Calculated properties

Within r2SCAN-D4//ωB97X-D3(BJ), the bimolecular gas-phase exchange Pt(CH2CHCH2)2 + SiCl(CH3)3 → Pt(CH2CHCH2)Cl + Si(CH2CHCH2)(CH3)3 (remark: not checked against measurements; part of the path wasn't followed, so the barrier may be higher) is found to have a TS enthalpy at 298 K relative to separated reactants (singlet pathway, step 2 of 2) of 118.2 kJ/mol.
Within PW6B95-D3(BJ)//ωB97X-D3(BJ), the gas-phase ligand exchange PtH(CH3)2Cp + AlH3 → PtH2(CH3)Cp + AlH2(CH3) (remark: not checked against measurements; a run didn't converge) is found to have a TS enthalpy at 298 K relative to separated reactants (singlet pathway, step 2 of 2) of -24.8 kJ/mol.